First-principles data

r2SCAN gives AgCd2GaO4 in I-42m (at 300 K) a lattice thermal conductivity of 1.2 W/(m K), an isotopically pure lattice thermal conductivity of 1.2 W/(m K), a lattice thermal conductivity in 100 nm grains of 1.1 W/(m K), a lattice thermal diffusivity of 0.53 mm²/s, an isochoric heat capacity of 2.32 MJ/(m³ K) and a heat capacity weighted anharmonic linewidth percent of frequency of 6.3.